B3LYP-D4/C-PCM run on the first intermediate in the aqueous cleavage of the Si-O bond of Si(OH)2-O in the ring Si(OH)2O(SiH2O)3 (a cluster model of SiO2) by HF2⁻ with NH4⁺, 3 further explicit waters, etchant at 1 mol/L, its parts already together, associative path; at this point: adduct finished: Si–O(leaving group) distance = 1.686 angstrom, d(Si–F) of the new bond = 1.768 angstrom, angle between the newly formed bond and the leaving-group bond = 89 °
B3LYP-D4/C-PCM run on second intermediate in the aqueous cleavage of the Si-O bond of Si(OH)3-OH by water (helped by NH3), 3 further explicit waters, etchant at 1 mol/L, associative path; at this point: adduct finished: Si–O(leaving group) distance = 1.782 angstrom
B3LYP-D4/C-PCM run on third transition state in the aqueous cleavage of the Si-O bond of Si(C6H5)(OH)2-OSiH3 (a cluster model of a low-k film or a silane's monolayer) by HF2⁻, 3 further explicit waters, etchant at 1 mol/L, associative path; at this point: Si-O breaks finished: Si–O(leaving group) distance = 2.293 angstrom, imaginary frequency magnitude = 119 cm⁻¹
ωB97X-D3(BJ) run on the gas-phase protolysis Si(NH2)(OCH3)3 + NH3 → Si(NH2)2(OCH3)2 + CH3OH finished: r(Si–O) of the reacting bond in the first reactant = 1.63 angstrom, Mayer bond index for the Si-O bond that reacts in the first reactant = 1.22, q(Si) (Hirshfeld, reactant 1) = 0.53 e, r(H-N) for the reacting bond of reactant 2 = 1.01 angstrom, MBO of the reacting H–N bond in reactant 2 = 1.00
B3LYP-D4/C-PCM run on second transition state in the aqueous cleavage of the Si-O bond of SiH3-OH by OH⁻, 3 further explicit waters, etchant at 1 mol/L, associative path; at this point: Si-O breaks finished: Si–O(leaving group) distance = 2.710 angstrom, imaginary frequency magnitude = 66 cm⁻¹
B3LYP-D4/C-PCM run on the second intermediate in the aqueous cleavage of the Si-O bond of SiF3-OHf(OH)3 (a cluster model of a silicate of Hf) by OH⁻, 3 further explicit waters, etchant at 1 mol/L, associative path; at this point: adduct finished: Si–O(leaving group) distance = 1.683 angstrom